DFT results

| crystal | case | method | remark | result |
|---|---|---|---|---|
| reaction Ta((CH3)3CN)(N(CH3)2)3* → Ta(CH3C(CH2)(CH3)N)(N(CH3)2)3* + H* on Si-terminated TaSi2(10-12) | - | harmonic transition-state theory on RPBE//rev-vdW-DF2 | - | log10 of the reverse rate constant in s⁻¹ at 300 °C, per site at unit coverages -6.3; log10 of the reactive sticking coefficient at 300 °C -32.5 |
| reaction TiI4* + Si* → TiI3* + SiI* on Si-terminated C54-TiSi2(111) | - | harmonic transition-state theory on r²SCAN+rVV10//rev-vdW-DF2 | the same calculation in rev-vdW-DF2 missed its lab check on barriers | log10 of the reverse rate constant in s⁻¹ at 300 °C, per site at unit coverages 5.4 |
| CHNH(a) → CH(a) + NH(a) at the Si-terminated NbSi2(10-12) surface | - | harmonic transition-state theory on r²SCAN+rVV10//rev-vdW-DF2 | the same calculation in rev-vdW-DF2 missed its lab check on barriers; the surface itself rearranges | log10 of the reverse rate constant in s⁻¹ at 300 °C, per site at unit coverages -3.9 |
| reaction between adsorbed Si3H8 and one chlorine adatom yielding surface-bound SiH3SiH2SiH2 and HCl on the Si-terminated (011) face of IrSi (axes chosen so that b < a < c) | - | harmonic transition-state theory on RPBE//rev-vdW-DF2 | an adsorbate has partly split; only an estimate, as no saddle converged; further bonds break past the saddle | log10 of the reverse rate constant in s⁻¹ at 300 °C, per site at unit coverages 4.0 |
| CO* dissociation to C* and O* on Mo(110) at a precoverage of 7.1 CO nm⁻² | cell cross-section 1.12 nm^2 | harmonic transition-state theory on optB88-vdW//rev-vdW-DF2 | the same calculation in rev-vdW-DF2 missed its lab check on clean surfaces' barriers; the layer rearranges into a higher form than its reference, and a lower one may exist; the barrier may be too high, as the path starts above the reactants' lowest state | log10 of the reverse rate constant in s⁻¹ at 300 °C, per site at unit coverages -11.8 |
| the reaction BBB* → B2* + B* on Ru/Si-terminated CsCl-type RuSi(110) | - | harmonic transition-state theory on RPBE//rev-vdW-DF2 | the saddle has no imaginary mode on a rigid slab; the surface itself rearranges | log10 of the reverse rate constant in s⁻¹ at 300 °C, per site at unit coverages 8.6 |
| Al(CH3)3* + RhF6* → Al(CH3)3F* + RhF5* on Rh(111) | - | harmonic transition-state theory on optB88-vdW//rev-vdW-DF2 | the same calculation in rev-vdW-DF2 missed its lab check on barriers; a bond is so stretched that an adsorbate may be little more than its pieces; a pose with a barely broken bond is lower; only an estimate, as no saddle converged; further bonds break past the saddle | log10 of the reverse rate constant in s⁻¹ at 300 °C, per site at unit coverages -0.4 |
| dissociation of adsorbed N2H4 into 2 adsorbed NH2 on Ir(111) with 7.8 preadsorbed NH per nm² | cell cross-section 1.03 nm^2 | harmonic transition-state theory on optB88-vdW//rev-vdW-DF2 | the same calculation in rev-vdW-DF2 missed its lab check on clean surfaces' barriers; the barrier may be too high, as the path starts above the reactants' lowest state; the layer rearranges into a higher form than its reference, and a lower one may exist | log10 of the reverse rate constant in s⁻¹ at 300 °C, per site at unit coverages -0.7 |
| surface dissociation AlH(N(CH3)3)* → AlH* + N(CH3)3* on IrAl(110) with Al/Ir termination | - | harmonic transition-state theory on optB88-vdW//rev-vdW-DF2 | the same calculation in rev-vdW-DF2 missed its lab check on barriers; the saddle has no imaginary mode on a rigid slab | log10 of the reverse rate constant in s⁻¹ at 300 °C, per site at unit coverages 7.4 |
| the reaction AlH2(Me-amd)* → AlH(Me-amd)* + H* on Cu(111) | Me-amd: N,N'-dimethylacetamidinate | harmonic transition-state theory on optB88-vdW//rev-vdW-DF2 | the same calculation in rev-vdW-DF2 missed its lab check on barriers; no saddle, as the path falls straight to the products; a reactant or product has no intact minimum | log10 of the reverse rate constant in s⁻¹ at 300 °C, per site at unit coverages 9.5 |
| decomposition of adsorbed MoOI4 to adsorbed MoOI3 and adsorbed I on the silicon-terminated (10-11) face of hexagonal MoSi2 | - | harmonic transition-state theory on RPBE//rev-vdW-DF2 | the surface itself rearranges; the saddle has no imaginary mode on a rigid slab; the saddle is mainly another motion than the bond's breaking; further bonds break past the saddle | log10 of the reverse rate constant in s⁻¹ at 300 °C, per site at unit coverages 3.2 |
| splitting of surface-bound Mo(NH2)I into surface-bound Mo(NH2) and one iodine adatom on the (001) face of beta-Mo2N terminated by molybdenum and nitrogen | - | harmonic transition-state theory on rev-vdW-DF2 | this method missed its lab check on barriers | log10 of the reverse rate constant in s⁻¹ at 300 °C, per site at unit coverages 11.0 |
| reaction Cu(P(CH3)3)(acac)* + H* → Cu(P(CH3)3)* + Hacac* on Al-terminated θ-CuAl2(001) | Hacac: acetylacetone (enol), acac: acetylacetonate | harmonic transition-state theory on r²SCAN+rVV10//rev-vdW-DF2 | the same calculation in rev-vdW-DF2 missed its lab check on barriers; the barrier may be far too high, as the path may not begin at the reactant's lowest pose; probably too high; only an estimate, as no saddle converged | log10 of the reverse rate constant in s⁻¹ at 300 °C, per site at unit coverages 2.8 |
| Co(CO)(NO)* dissociation into Co(CO)* and NO* on Co(0001) | - | harmonic transition-state theory on r²SCAN+rVV10//rev-vdW-DF2 | the same calculation in rev-vdW-DF2 missed its lab check on barriers | log10 of the reverse rate constant in s⁻¹ at 300 °C, per site at unit coverages 11.4 |
| the reaction SiCl3CH2CHCH2* → SiCl2CH2CHCH2* + Cl* on Co/Si-terminated CoSi(100) | - | harmonic transition-state theory on RPBE//rev-vdW-DF2 | DFT didn't follow the whole path | log10 of the reverse rate constant in s⁻¹ at 300 °C, per site at unit coverages -1.1; log10 of the reactive sticking coefficient at 300 °C -10.4 |
| Ni(tmeda)Cl2 + AlI2 → Ni(tmeda)Cl + AlClI2 with each species adsorbed on Al/Ni-terminated NiAl(110) | tmeda: tetramethylethylenediamine | harmonic transition-state theory on RPBE//rev-vdW-DF2 | a pose with a barely broken bond is lower; further bonds break past the saddle | log10 of the reverse rate constant in s⁻¹ at 300 °C, per site at unit coverages 4.0 |
| H2* + O* → OH* + H* on Ru(0001) (11.8 O/nm² precoverage) | cell cross-section 1.02 nm^2 | harmonic transition-state theory on rev-vdW-DF2 | this method missed its lab check on clean surfaces' barriers | log10 of the reverse rate constant in s⁻¹ at 300 °C, per site at unit coverages 1.0 |
| surface reaction NH* + O* → OH* + N* on the Si-terminated tetragonal WSi2(112) surface | - | harmonic transition-state theory on r²SCAN+rVV10//rev-vdW-DF2 | the same calculation in rev-vdW-DF2 missed its lab check on barriers | log10 of the reverse rate constant in s⁻¹ at 300 °C, per site at unit coverages 6.5 |
| Mo(PF3)6(a) → Mo(PF3)5(a) + PF3(a) at the Si-terminated Mo3Si(110) surface | - | harmonic transition-state theory on rev-vdW-DF2 | this method missed its lab check on barriers; a ligand is bound by another atom than usual | log10 of the reverse rate constant in s⁻¹ at 300 °C, per site at unit coverages -6.3 |
| the reaction AlClI3* → AlClI2* + I* on Al/Rh-terminated RhAl(110) | - | harmonic transition-state theory on optB88-vdW//rev-vdW-DF2 | the same calculation in rev-vdW-DF2 missed its lab check on barriers; a pose with a barely broken bond is lower; the saddle is mainly another motion than the bond's breaking; further bonds break past the saddle | log10 of the reverse rate constant in s⁻¹ at 300 °C, per site at unit coverages 4.9 |
| the reaction SiH3Cl* → SiH3* + Cl* on Ni/Si-terminated NiSi(010) (axes b < a < c) | - | harmonic transition-state theory on rev-vdW-DF2 | this method missed its lab check on barriers; a pose with a barely broken bond is lower | log10 of the reverse rate constant in s⁻¹ at 300 °C, per site at unit coverages 5.8 |
| reaction TiCp2* → Ti(Cp)* + (Cp)* on Al-terminated Al3Ti(110) | - | harmonic transition-state theory on optB88-vdW//rev-vdW-DF2 | the same calculation in rev-vdW-DF2 missed its lab check on barriers | log10 of the reverse rate constant in s⁻¹ at 300 °C, per site at unit coverages 6.9 |
| the reaction CH3CH(O)CHN(CH2)CH2* → CH3CHCHN(CH2)CH2* + O* on Si-terminated NiSi2(111) | - | harmonic transition-state theory on r²SCAN+rVV10//rev-vdW-DF2 | the same calculation in rev-vdW-DF2 missed its lab check on barriers; a lower minimum than the products' lies just after the saddle | log10 of the reverse rate constant in s⁻¹ at 300 °C, per site at unit coverages 4.2 |
| Co(NO)* → Co* + NO* on the Al/Co-terminated (110) surface of CoAl | - | harmonic transition-state theory on optB88-vdW//rev-vdW-DF2 | the same calculation in rev-vdW-DF2 missed its lab check on barriers; the program warned about an electronic state; the saddle has no imaginary mode on a rigid slab; an earlier saddle may be higher | log10 of the reverse rate constant in s⁻¹ at 300 °C, per site at unit coverages 9.8 |
| reaction Al(CH3CH(CH2)CH3)3F* + TiF3* → Al(CH3CH(CH2)CH3)2F* + Ti(CH3CH(CH2)CH3)F3* on Al-terminated γ-TiAl(110) | - | harmonic transition-state theory on RPBE//rev-vdW-DF2 | - | log10 of the reverse rate constant in s⁻¹ at 300 °C, per site at unit coverages 3.0 |
| the reaction Cl2* → 2 Cl* on Si-terminated CoSi2(111) | - | harmonic transition-state theory on rev-vdW-DF2 | this method missed its lab check on barriers; no saddle, as the path falls straight to the products; a reactant or product has no intact minimum | log10 of the reverse rate constant in s⁻¹ at 300 °C, per site at unit coverages -14.2 |